Q: What does r2SCAN+rVV10//rev-vdW-DF2 give for the reaction CH3CH2OH* → CH3CH2O* + H* on Mo(110) precovered with 1.1 PhMe per nm² (1.75 nm² cell) (remark: the same calculation in rev-vdW-DF2 missed its lab check on clean surfaces' barriers)?
A: The Ea from the adsorbed reactant is 0.18 eV and the reverse reaction barrier with respect to separately adsorbed products is 1.97 eV.

Task: estimate the transition-state theory on RPBE//r2SCAN+rVV10 result for the etch step HF(g) → F (on 1 Zn) + H (on 1 S), with the surface's Zn-S parted (HF splitting its H-F bond, starting over Zn and S) on bare zinc-blende ZnS(110) (1.22 nm² cell) (remark: not checked against measurements).
Answer: log10 of the rate per vacant site in s⁻¹ for barrier crossing from the gas phase, 1 Torr and 25 °C -6.6, log10 of the rate per vacant site in s⁻¹ for barrier crossing from the gas phase, 1 Torr and 250 °C -2.5, log10 of the rate per vacant site in s⁻¹ for barrier crossing from the gas phase, 1 Torr and 600 °C -0.3, log10 of the unimolecular rate constant in s⁻¹ at 25 °C, adsorbed state to transition state -0.2 and log10 of the unimolecular rate constant in s⁻¹ at 250 °C, adsorbed state to transition state 5.3

Q: What does rev-vdW-DF2 give for an ordered monolayer of the alkyne C8H6 (R-C≡CH → RCC* + ½ H2, R = phenyl) on clean Ir(111) (remark: this kind of calculation missed its lab check)?
A: The most favourable monolayer density in terms of energy per molecule (of 3.93, 4.49 and 5.24) is 3.93 molecules/nm².

Task: estimate the PBEsol result for (Zn, La) co-substituted perovskite BaTiO3 (1 Zn on Ti sites and 2 La on Ba sites per 8 formula units) (most stable configuration found, fully relaxed, monoclinic Cm, pseudocubic a ≤ b ≤ c) (remark: not checked against measurements; the cell is polar, so this may be a frozen ferroelectric's response; includes local shifts around the defects).
Answer: polarization P from ionic displacements and formal charges 21.2 μC/cm2

Q: What does DD-r2SCAN give for a Sn substitutional on Hf neighboring H in an interstitial position in monoclinic hafnium oxide (P2_1/c) (net magnetization 0 μB (q = -1), 1 μB (q = -2), metastable geometry for q = -1) (remark: one charge is never the lowest (negative U); the pair isn't bound at some charges; such values missed their lab check)?
A: The reorganization energy in charge state -1, from the optimized geometry of charge state -2 is 1.51 eV, the electron–phonon coupling strength (Huang–Rhys factor) in charge state -1, from the geometry of charge state -2 is 31, the effective vibrational quantum ħΩ at charge -1 along the generalized coordinate Q between charge states -1 and -2 is 44 meV and the effective vibrational quantum ħΩ at charge -2 along the generalized coordinate Q between charge states -1 and -2 is 34 meV.

Task: estimate the HSE06 ΔSCF on r2SCAN+rVV10 geometries result for a surface Ga atom (bonded to 4 O, and to O of the adsorbate; 1.9 Å below the adsorbate-free surface's top heavy atom) beside the adsorbed product of the step OH* + MeOH → OMe* + H2O on (010)-oriented β-Ga2O3 with a hydroxylated surface (terminal OH: 5.8 × 10¹⁴ cm⁻², bridging OH: 5.8 × 10¹⁴ cm⁻²) (adsorbed at a surface density of 0.73 × 10¹⁴ per cm²) (remark: its lab check passed, but had no case like this; its calibration, in a metal, may not carry over; the product may have lower forms).
Answer: Ga 2p3/2 binding energy (referenced to the vacuum level of the adsorbate-free surface, calibrated to one measured line) 1122.72 eV

Task: estimate the BEEF-vdW on rev-vdW-DF2 geometries result for an ordered monolayer of the carboxylic acid C5H10O2 (R-COOH → RCOO* + H*, R = butyl, H* on a surface anion) on clean (1-102) facet of α-phase Al2O3 (1-molecule cell, 4.11 molecules/nm²) (remark: this kind of calculation missed its lab check; such changes were mostly too negative).
Answer: ΔWF upon coating (vacuum-level offset, band bending not included) -1.38 eV

Q: What does TASK on r2SCAN geometries give for MgZnO2 (Pmc21) with Hf on 12.5% of the Mg sites (2.6×10²¹ cm⁻³) (ordered alloy, periodic array of neutral dopants, at the undoped r2SCAN lattice, site symmetry m, no spin-orbit coupling) (remark: not checked against measurements; the host is distorted throughout the cell)?
A: The mean position above Ev of the Hf d level in the conduction band is 7.50 eV, the lower edge of the Hf d level in the conduction band relative to the VBM is 5.93 eV, the Hf d-level top in the CB (relative to VBM) is 11.56 eV, the occupancy of the Hf d level in the conduction band is 0.0 % and the percentage hafnium character of the resonant Hf d level in the conduction band is 42 %.

Q: What does ωB97X-D3(BJ) give for the gas-phase ligand-exchange reaction RhH(CO)4 + In(CH3)3 → Rh(CH3)(CO)4 + InH(CH3)2?
A: The new Rh–C bond length in the first product is 2.13 Å, the Mayer bond index for the Rh-C bond formed in the first product is 0.88, the partial atomic charge (Hirshfeld) on Rh in product 1 is 0.21 e, the r_In–H (new bond in product 2) is 1.74 Å, the Mayer bond order of the new In-H bond in the second product is 0.93 and the Hirshfeld partial charge q(In) in the second product is 0.55 e.

Q: What does ωB97M(2) with measured sublimation enthalpies give for the reaction WF6(g) + 3/2 SiH4(g) → W(s) + 3/2 SiF4(g) + 3 H2(g) (remark: the same calculation in ωB97M-V missed its lab check)?
A: The ΔH_rxn(298 K) is -5.79 eV.

Q: What does G0W0@ωB97X-D3(BJ)//ωB97X-D3(BJ) give for gaseous CF2=CFCH=CH2 (name: 1,1,2-trifluoro-1,3-butadiene)?
A: The ionization energy of occupied level 1, counted from the highest, degenerate levels grouped is 9.3 eV, the ionization energy of occupied level 2, counted from the highest, degenerate levels grouped is 11.9 eV, the ionization energy of occupied level 3, counted from the highest, degenerate levels grouped is 13.7 eV, the ionization energy of occupied level 4, counted from the highest, degenerate levels grouped is 14.8 eV, the ionization energy of occupied level 5, counted from the highest, degenerate levels grouped is 15.5 eV and the ionization energy of occupied level 6, counted from the highest, degenerate levels grouped is 16.1 eV.

Task: estimate the r2SCAN result for Ar in an interstitial position in ceria (CeO2) (Fm-3m) (remark: this charge state isn't settled).
Answer: Bader charge of the Ar atom in charge state -1 -0.01 e

Q: What does RPBE//rev-vdW-DF2 give for the reaction Si2H6* + Cl* → SiH3SiH2* + HCl* on Ru(0001) precovered with 5.9 Cl per nm² (simulation cell of 1.02 nm² in the surface plane) (remark: not checked against measurements; an adsorbate has partly split; it may split as it lands)?
A: The ΔrE for separately adsorbed species is 0.32 eV.

Task: estimate the HSE06 result for H in an interstitial position neighboring H in an interstitial position in cubic BN (boron nitride) (F-43m) (spin-1/2 defect with charge +1 in a roughly C_3v configuration) (remark: this charge is never the stable one).
Answer: summed spin population Σρ(B) 0.25 electrons, summed spin population Σρ(H) 0.35 electrons and summed spin population Σρ(N) 0.40 electrons

Q: What does r2SCAN+rVV10 give for a single Bi adatom at a triangular-microfacet step edge (B step) on the (111) face of Pd (remark: this method missed its lab check on barriers; the slab's magnetism may be an artefact)?
A: The activation energy for adatom hopping on the upper terrace is 0.119 eV, the diffusion barrier for hopping along the lower step edge is 0.582 eV, the step-descent barrier by exchange, from the upper step edge is 0.160 eV and the ΔEES for the exchange mechanism, ETS(descent) − ETS(terrace) is 0.109 eV.

Task: estimate the r2SCAN result for C-site Si at an a-type TED in hexagonal SiC (silicon carbide) (P6_3mc) (4H crystal, dislocation running along [0001], b = 1/3⟨11-20⟩, plane of glide (1-100), energetically preferred core of those found, line coverage of one defect per 10.1 Å).
Answer: shortest interatomic distance to Si at the core in charge state 0 2.04 Å, Loewdin partial charge of the silicon atom at the dislocation core, for overall defect charge 0 0.03 e, separation between the most favourable binding site and the centre of the dislocation core in charge state 0 0.5 Å and percentage excess in Voronoi volume, in the pristine core, at its preferred site in charge state 0 35.0 %

Task: estimate the binary-encounter-Bethe (BEB) theory on G0W0 levels//ωB97X-D3(BJ) result for gaseous Ta(NEtMe)2 (name: bis(ethylmethylamido)tantalum) (remark: not checked against measurements).
Answer: maximum total electron-impact ionization cross section 31.0 Å² and energy of the electron-impact ionisation cross-section maximum 66 eV

Q: What does r2SCAN with half a core hole give for an O atom (neighbours Ga at 1.81 Å (which has 4 O), Zn at 1.91 Å (4 O), Zn at 1.91 Å (4 O)) in amorphous Ga-Zn oxide (Ga:Zn = 1:1) (defect-free, quenched sample 6, 1 eV broadening, energy scale calibrated to ZnO's measured peak) (remark: such values missed their lab check; a learned potential made the glass)?
A: The O K-edge XANES onset energy at σ = 0.25 Mb is 532.23 eV, the intensity-weighted mean energy of the O K-edge absorption (528–548 eV) is 539.17 eV, the O K-edge XAS peak position (1st of 4 peaks) is 534.8 eV, the energy of the 2nd of 4 peaks in the O K-edge XANES is 536.8 eV, the O K-edge XANES peak position (peak 3 of 4) is 538.7 eV and the oxygen K-edge absorption peak energy (4th of 4 peaks) is 544.5 eV.

Q: What does HSE06 on r2SCAN geometries give for an In atom (bonded to 6 O; 3.23 Å from the defect) at an O vacancy holding two H (charge 0; as two H on metals; the missing O was bonded to 4 In; nearest metals In at 2.2 Å, In at 2.2 Å, In at 2.2 Å, In at 2.4 Å and In at 3.7 Å) in amorphous In-Ga-O with In:Ga = 3:1 (remark: such values missed their lab check, which had only other elements; a learned potential made the glass)?
A: The ¹¹⁵In nuclear quadrupole coupling constant (C_Q) is -204 MHz.

Q: What does LAK with a full core hole on r2SCAN geometries give for an O atom (of a hydroxyl; neighbours Zn at 1.99 Å (which has 4 O), Zn at 2.15 Å (4 O), Zn at 2.18 Å (5 O); H at 0.997 Å; 1.0 Å from the defect) at interstitial H (charge +1; as a hydroxyl; nearest metals Zn at 2.2 Å, Zn at 2.4 Å, Zn at 2.6 Å, Zn at 2.7 Å and In at 2.8 Å) in amorphous In-Zn-O with In:Zn = 1:5 (1 eV smearing, energy calibration from the experimental ZnO peak position) (remark: such values missed their lab check; a learned potential made the glass)?
A: The O K-edge XANES onset energy at σ = 0.25 Mb is 533.66 eV, the intensity-weighted mean energy of the O K-edge absorption (528–548 eV) is 539.29 eV, the O K-edge XAS peak position (1st of 2 peaks) is 537.0 eV and the energy of the 2nd of 2 peaks in the O K-edge XANES is 539.6 eV.

Task: estimate the r2SCAN on r2SCAN+rVV10 geometries result for one triplet O2 molecule in amorphous ZrO2 (at one cell's bottleneck, in a ring of 5 Zr and 5 O atoms, centred 1.09 Å from the nearest atom of the undisturbed glass, closest contact O to O 2.15 Å) (remark: not checked against measurements; a learned potential made the glass; bonds of the glass change; the search can miss sites where the gas takes an electron or reacts; for the intact gas, which may also react with the glass; the gas is partly an ion, which semilocal DFT favours; some of the gas's spin passes to the glass; one of the path's saddles is unconfirmed, so the barrier may be too low; a lower path may be missing).
Answer: overall permeation barrier along the optimal minimum-energy path (MEP) through the glass, referenced to the isolated gas species 5.39 eV and migration energy Em (deepest site to the peak of the lowest-barrier path across the glass) 4.42 eV

Task: estimate the r2SCAN+rVV10 result for a short-circuited Mo(110)/wurtzite Al0.75Y0.25N(0001)/Mo(110) capacitor (8 cation planes thick, ordered alloy with zigzag chains of the rarer cation, bcc Mo strained to fit the film, single domain, at the interface that the polarization points away from) (remark: not checked against measurements; the electrode is strained by up to 5.1%; an interface reacted).
Answer: number of contacts per unit area between film N and electrode Mo atoms 20.1 per nm², length of the shortest contact between nitrogen in the film and molybdenum in the electrode 2.05 Å, mean contact distance between the film's nitrogen and the electrode's molybdenum atoms 2.34 Å, number of contacts per unit area between film Al and electrode Mo atoms 18.8 per nm², length of the shortest contact between aluminum in the film and molybdenum in the electrode 2.74 Å and mean contact distance between the film's aluminum and the electrode's molybdenum atoms 3.00 Å

Task: estimate the HSE06-D3(BJ)//r2SCAN+rVV10 with a CCSD(T) cluster correction result for the reaction N-H* + BEt3 → N-BEt2* + C2H6 (first ligand exchange) on NH2/NH-terminated β-Si3N4(0001) (6.0 and 6.0 nm⁻², respectively) (periodic cell with a 1.50 nm² cross section) (remark: not checked against measurements).
Answer: pre-reaction adsorption energy (negative = energetically favorable) -1.08 eV, reaction energy from separated reactants to separated products -1.60 eV, energy change on going from infinitely separated reactants to surface-bound products, before any desorb -1.83 eV and desorption energy of the gas-phase product 0.22 eV

Task: estimate the r2SCAN result for Au in an interstitial position in trigonal W2C (ditungsten carbide) (P-31m).
Answer: partial charge on gold from Bader analysis -0.47 e, Au magnetic moment 0 μB, relaxation volume 17.1 Å3, closest Au-C contact 2.29 Å and closest Au-W contact 2.55 Å

Q: What does r2SCAN with half a core hole give for an O atom (neighbours Ga at 1.89 Å (which has 4 O), Ga at 1.93 Å (4 O), Ga at 1.94 Å (4 O); 2.34 Å from the defect) at an O vacancy (charge 0; the missing O was bonded to 2 In and 2 Ga; nearest metals In at 2.0 Å, Ga at 2.0 Å, Ga at 2.4 Å, In at 2.9 Å and In at 3.4 Å) in amorphous In-Ga-O with In:Ga = 1:1 (remark: such values missed their lab check; a learned potential made the glass)?
A: The oxygen K-edge absorption threshold shift ΔE relative to the same atom in the absence of the defect is -0.66 eV and the O K-edge XANES centroid shift (same atom, with defect minus without) is -0.71 eV.

Q: What does harmonic transition-state theory on optB88-vdW//rev-vdW-DF2 give for SiH3OC(CH3)(CHC(CH3)(O))* → acac* + SiH3* over NiSi(010), Ni/Si termination, axes b < a < c (acac: acetylacetonate) (remark: the same calculation in rev-vdW-DF2 missed its lab check on barriers; a lower, chelated state may have been missed)?
A: The lg(k_fwd/s⁻¹) at 200 °C is 7.2, the lg(k_fwd/s⁻¹) at 300 °C is 8.4 and the lg(k_fwd/s⁻¹) at 400 °C is 9.3.

Task: estimate the r2SCAN+rVV10 result for Cl-substituted α-quartz SiO2(0001) (1.4 O nm⁻² removed from the clean siloxane surface, 2 Cl added per O removed) (lateral cell area of 1.44 nm²) (remark: a rebuilt layer, which a real surface needn't reach).
Answer: avg. Si-O back bond length, surface before modification, intact bonds, surface Si with 1 added Cl 1.605 Å and ⟨d(Si–O)⟩ of the intact back bonds after modification for surface Si bonded to 1 of the added Cl atoms 1.614 Å

Q: What does HSE06 give for P on Ge's site next to Sb on Si's site in zinc-blende SiGe (F-43m) (an ordered alloy, charge +1, spin 1/2, about C3v symmetry, nucleus: Si with 4 Ge at 2.39 to 2.40 Å, 9.64 Å from the atom with the most spin, mean of 3 alike)?
A: The Voronoi spin population of the atom is 0.005 electrons and the PAW-sphere s spin population of the atom is 0.002 electrons.

Q: What does r2SCAN give for a Ga atom (neighbours O at 1.84, 1.86, 1.87 and 2.18 Å; H at 2.05 Å; nearest metal Ga at 2.89 Å; 1.92 Å from the defect) at an O vacancy holding one H (charge 0; as H on metal; the missing O was bonded to 2 In and 2 Ga; nearest metals Ga at 1.9 Å, Ga at 2.1 Å, In at 2.2 Å, In at 2.6 Å and Ga at 3.4 Å) in amorphous In-Ga oxide (In:Ga = 2:1) (remark: a learned potential made the glass; the structure isn't a minimum in HSE06; it may ionize in a larger cell; this form is never the stable one in HSE06)?
A: The integrated s spin density within the atom's PAW sphere is 0.016 electrons, the p contribution to the atom's net spin in its projector augmented-wave (PAW) sphere is 0.017 electrons and the d-orbital spin population in the atom's PAW sphere is 0.008 electrons.

Q: What does LAK on r2SCAN geometries give for an O atom (bonded to 1 In, 1 Ga and 2 Zn; 3.07 Å from the defect) at an O vacancy (charge +2; the missing O was bonded to 1 Ga and 2 Zn; nearest metals Zn at 2.1 Å, Zn at 2.3 Å, Ga at 2.9 Å, Zn at 3.1 Å and Zn at 3.2 Å) in amorphous mixed oxide of indium, gallium and zinc in the atomic proportions 1:1:4 (remark: such values missed their lab check; a learned potential made the glass)?
A: The electric quadrupole coupling constant C_Q of the O-17 nucleus is 4.10 MHz.

Q: What does ωB97M-V with measured sublimation enthalpies and rev-vdW-DF2's formation energy of the solid give for the reaction 5 TiCpCl3(g) + 3 SiCl4(g) + 16 H2(g) → Ti5Si3(s) + 5 CpH(g) + 27 HCl(g) (remark: this method missed its lab check)?
A: The ΔH_rxn(298 K) is 22.61 eV.

Q: What does PBEsol on rescaled r2SCAN geometries give for an excess nitrogen atom in a-Al60Ti40 (in one cell, at the highest saddle of the easiest endless path, with nearby atoms Al 1.83, Ti 1.94, Ti 2.01, Ti 2.14, Ti 2.17 Å away, without zero-point energy) (remark: not checked against measurements; for H in metallic glasses such barriers are mostly above the measured ones; a learned potential made the glass)?
A: The per-atom permeation barrier relative to gaseous N2 is -1.17 eV and the Ea,diff is 1.90 eV.